We ran PBEsol on HSE06 geometries on Ta replacing Al in α-alumina in R-3c (charge 0, spin 1, about C3 symmetry, nucleus: Al with 6 O at 1.81 to 1.99 Å, 3.25 Å from the atom with the most spin, mean of 3 alike) (remark: the isotropic part lacks core polarization) and found that its a_iso(²⁷Al) is 11.6 MHz and its ²⁷Al anisotropic hyperfine constant b (A∥ = a + 2b) is 0.65 MHz.
When an In atom (bonded to 6 O; 2.65 Å from the defect) at interstitial H (charge +1; as a hydroxyl; nearest metals In at 2.5 Å, In at 2.7 Å, In at 2.9 Å, In at 3.2 Å and In at 3.3 Å) in indium gallium oxide (amorphous, 3 In per 1 Ga) is calculated with r2SCAN meta-GGA (remark: not checked against measurements; a learned potential made the glass; without the cell's charged background, about 0.2 eV higher per unit of positive charge; with the core hole its sign may differ), the In 1s binding energy shift in the initial-state approximation, relative to the In mean in the pristine film is 0.12 eV and the In 1s BE shift (initial state only, same atom, defective minus pristine) is -0.05 eV.
We ran r2SCAN meta-GGA on an O atom (bonded to 3 Ga at 1.88 to 1.92 Å) in indium gallium oxide (amorphous, 1 In per 5 Ga) (defect-free, quenched sample 4) (remark: such values missed their lab check; a learned potential made the glass) and found that its NQCC C_Q for ¹⁷O is 5.45 MHz and its η (EFG) is 0.56.
When Sb interstitial in a-Ta36Si14N50 (relaxed from the largest voids, mean over sites) is calculated with r2SCAN meta-GGA (remark: this method missed its lab check; a learned potential made the glass; the glass settled further at some sites; an estimate, as the glass settled further at some sites; other atoms move most in some hops; single hops understate the barrier to diffusion), the solution energy at the saddle point of the lowest-barrier hop, relative to bulk Sb is 4.22 eV.
When a shorted parallel-plate capacitor made of (0001)-oriented WZ Ga0.67Sc0.33N and (001)-oriented, ruthenium-terminated RuAl electrodes (8 cation planes thick, ordered alloy with zigzag chains of the rarer cation, CsCl-type RuAl strained to fit the film, single domain) is calculated with r²SCAN+rVV10 (remark: this method missed its lab check; an interface reacted; includes any change in the interface's bonding), the change in electron Schottky barrier height on polarization reversal (P away from minus toward the electrode) is 0.56 eV and the effective screening length is 0.022 Å.
When a surface Co atom (bonded to 7 Si, and to Hf of the adsorbate; 0.6 Å below the adsorbate-free surface's top heavy atom; one of 3 alike) beside reacted HfI4 (split into HfI3 (on Co and Si) and I (on Co and Si)) on pristine CoSi2(111) terminated by a complete Si–Co–Si triple layer (coverage 0.91 per nm²) is calculated with RPBE ΔSCF on r²SCAN+rVV10 geometries (remark: its lab check passed, but had no case like this; other products may be lower), the Co 2p3/2 chemical shift referenced to the substrate's own Co 2p3/2 line is -0.11 eV.
We ran r²SCAN with a full core hole on an O atom (neighbours Zn at 2.07 Å (which has 4 O), Zn at 2.07 Å (4 O), In at 2.09 Å (4 O), In at 2.21 Å (5 O); 2.73 Å from the defect) at an O vacancy (charge +2; the missing O was bonded to 2 In, 1 Ga and 1 Zn; nearest metals Zn at 1.9 Å, Ga at 2.0 Å, In at 2.3 Å, In at 3.1 Å and In at 3.6 Å) in amorphous InGaZnO4 with a low mass density of 5.24 g cm⁻³ (remark: such values missed their lab check; a learned potential made the glass; includes a lasting rearrangement of the glass) and found that its change in oxygen K-edge X-ray absorption onset energy from that of the same atom without the defect is 0.59 eV and its centre-of-gravity shift of the O K-edge absorption spectrum with respect to the same atom in the defect-free cell is -0.01 eV.
When the etch step *HfF4 + HF(g) → *HfF4-F + H (on 1 O), where F is shared with Hf (HF splitting its H-F bond) on amorphous HfO2 with 6.7 F per nm² (at a site where one Hf atom starts bonded to O at 1.96, O at 2.03, O at 2.03, F at 2.16, F at 2.18, F at 2.25, F at 2.43 Å, 1.19 nm² cell) is calculated with r²SCAN+rVV10 (remark: not checked against measurements; one patch of a glass that a learned potential made; one site of one small amorphous model; the surface is metastable, as it has a lower form), the adsorption energy before reaction (negative if bound) is -1.16 eV.
We ran r²SCAN+rVV10 on the etch step (*N)2(*NH)SiCl + HCl(g) + H2O(g) → (*N)2SiCl2···*NH2 + H2O(g) (HCl adding across the Si-N back bond (to *NH), with H2O as the proton's relay) on β-phase Si3N4 (0001) surface functionalized with chlorine at 6.0 atoms/nm² and NH at 6.0 groups/nm² (1.50 nm² cell) (remark: not checked against measurements) and found that its total adsorption energy of the two co-adsorbed reactants (negative for exothermic adsorption) is -0.61 eV and its relative energy of the separated products (separated reactants = 0) is 1.76 eV.
We ran r²SCAN with a full core hole on an O atom (of a hydroxyl; neighbours In at 2.16 Å (which has 5 O), In at 2.24 Å (6 O), In at 2.30 Å (6 O); H at 1.020 Å; 1.02 Å from the defect) at interstitial H (charge +1; as a hydroxyl; nearest metals In at 2.3 Å, In at 2.6 Å, In at 2.7 Å, In at 2.7 Å and Ga at 3.0 Å) in amorphous oxide with a metal composition of In:Ga:Zn = 2:2:1 (remark: such values missed their lab check; a learned potential made the glass; includes a lasting rearrangement of the glass) and found that its change in oxygen K-edge X-ray absorption onset energy from that of the same atom without the defect is 2.12 eV and its centre-of-gravity shift of the O K-edge absorption spectrum with respect to the same atom in the defect-free cell is 1.34 eV.
We ran HSE06 at r²SCAN's lattice on B on Si's site next to Si on Hf's site in HfSiO4 in I41/amd (charge -2, Cs symmetry) and found that its mean separation of the defect's boron atom from 2 neighbouring oxygen atoms is 1.456 Å.
We ran r2SCAN meta-GGA on an O atom (bonded to 2 In and 2 Zn at 2.02 to 2.19 Å) in indium zinc oxide (amorphous, 2 In per 1 Zn) (defect-free, quenched sample 6) (remark: such values missed their lab check; a learned potential made the glass) and found that its NQCC C_Q for ¹⁷O is -1.53 MHz and its η (EFG) is 0.88.
When Ag at the [1-100](11-22) STGB in hcp Ru (tilt axis [1-100], boundary plane (11-22)) (one solute atom per 0.95 nm²) is calculated with RPBE (remark: only its sign in r2SCAN was checked against measurements), the Rice-Wang ΔW_sep per solute, no solute migration to a better surface site after cleavage (< 0 embrittling) is -1.70 eV.
When randomly distributed substitutional Mo on Si sites in molybdenum disilicide in I4/mmm (12.2 per 100 lattice sites, or 18% of the Si sites, begun with parallel moments) is calculated with r²SCAN on PBEsol geometries (remark: run without spin, though such a defect may be magnetic; a cell changed shape, which a film might not allow; this functional tends to overestimate metals' moments; relaxed without spin), the g(EF), electronic density of states per atom at the Fermi level is 0.33 states/(eV atom).
When an O atom (bonded to 3 Ga and 1 Zn; 3.05 Å from the defect) at an O vacancy (charge +2; the missing O was bonded to 1 In and 2 Ga; nearest metals In at 2.4 Å, Ga at 2.4 Å, Zn at 2.7 Å, Zn at 2.8 Å and Zn at 3.0 Å) in amorphous In-Ga-Zn oxide (In:Ga:Zn = 1:2:1) is calculated with LAK on r²SCAN geometries (remark: such values missed their lab check; a learned potential made the glass), the NQCC C_Q for ¹⁷O is 3.05 MHz.
When Sr replacing Hf in HZO in Pc (net spin 1 μB at charge -1 and 0 μB at charge -2) is calculated with DD-r²SCAN (remark: one charge is never the lowest (negative U); the host also self-traps holes; from an extrapolated curve; such barriers missed their lab check, and real ones can be far lower), the Eb,p (classical, CC diagram, q = -2 before capture) is 0.00 eV and the Eb (Marcus), hole capture, q = -2 is 0.00 eV.
When an intermediate of the gas-phase insertion MoO2Br2 + SiHCl → MoO2(SiHBrCl)Br (singlet, with both the old and the new bonds) is calculated with ωB97X-D3(BJ), the length of the Mo–Br bond that is cleaved in the reaction is 2.77 Å, the Mayer bond index of the Mo-Br bond that the reaction cleaves is 0.45, the d(Mo–Si) for the bond formed by the reaction is 2.49 Å, the MBO(Mo–Si) for the bond formed during the reaction is 0.83, the d(Si–Br) for the bond formed by the reaction is 2.28 Å and the MBO(Si–Br) for the bond formed during the reaction is 0.92.
We ran ωB97M-V/SMD//B3LYP-D4 on Si-O bond rupture in the Si(C3H7)(OH)2-OSiH3 model cluster by H3PO4-assisted water attack in aqueous solution, representing a low-k film or a silane monolayer (3 further explicit waters, etchant at 1 mol/L, associative path) (remark: this method missed its lab check) and found that its Gibbs free energy of the product complex relative to the separated reactants at 25 °C is 31.5 kJ/mol.
When the aqueous cleavage of the Ge-Ge bond of GeH2-Ge on an edge of a ten-atom cage cut from germanium and capped with H, as on a (100) face (a cluster model of germanium) by HF (3 further explicit waters, etchant at 1 mol/L, direct path with no adduct) is calculated with ωB97M-V/C-PCM//B3LYP-D4 (remark: this method missed its lab check), the G_rel of the reactant complex (RC) at 25 °C, with the infinitely separated reactants set to zero is 41.1 kJ/mol, the Gibbs free energy of the transition state (Ge–F formation, Ge–Ge cleavage and 4 H transfers) relative to the separated reactants at 25 °C is 173.0 kJ/mol and the Gibbs free energy of the product complex relative to the separated reactants at 25 °C is 66.6 kJ/mol.
We ran r2SCAN meta-GGA on a Ga atom (bonded to 4 O at 1.82 to 1.88 Å) in indium gallium oxide (amorphous, 1 In per 2 Ga) (defect-free, quenched sample 4) (remark: such values missed their lab check; a learned potential made the glass) and found that its ⁷¹Ga quadrupole coupling C_Q (eQV_zz/h) is 8.2 MHz and its η (EFG) is 0.75.
When the reaction O-H* + Si2Cl6 → O-Si(SiCl3)Cl2* + HCl (first ligand exchange; SiCl3 = trichlorosilyl) on SiO2(0001) α-quartz surface bearing 9.7 geminal silanols/nm² (1.44 nm² cell) is calculated with ωB97M-V//r²SCAN+rVV10 with a CCSD(T) cluster correction (remark: not checked against measurements), the adsorption energy before reaction (negative if bound) is -0.59 eV, the reaction energy after desorption of the gaseous product, relative to the separated reactants is -0.32 eV, the reaction energy from separated reactants to adsorbed products, before desorption is -0.62 eV and the energy cost of desorbing the gaseous product from the surface is 0.30 eV.
When one H2O molecule in vitreous ZnSnO3 is calculated with PBE0-D3(BJ) on r²SCAN+rVV10 geometries (remark: not checked against measurements; a learned potential made the glass; for the intact gas, which may also react with the glass; may be too low, as a cell with no path isn't counted; in some cells the energy may include a settling of the glass, or a lower site may be missing), the barrier to diffusion (highest point of the easiest path through the glass, relative to the lowest site, median from one cell) is 2.96 eV.
When TS3 (aq.) of OH⁻/N(CH3)4⁺ etching of the Si-Ge bond in cluster SiH(OH)2-GeH3 modelling SiGe (3 further explicit waters, etchant at 1 mol/L, its parts already together, associative path; at this point: H transfer) is calculated with B3LYP-D4/C-PCM, the Si–Ge distance to the leaving group is 4.200 Å and the magnitude of the imaginary vibrational frequency is 1403 cm⁻¹.
When the reaction Si2H6(g) → SiH3* + SiH3* (dissociative adsorption) at two atoms of one trimer (bare As and bare As) on (2×2) reconstruction of clean InAs(111)B (1.92 nm² cell) is calculated with r²SCAN+rVV10, the length of the shorter of the two newly formed Si–As bonds in the product is 2.37 Å and the newly formed Si-As bond length in the product (longer of two) is 2.37 Å.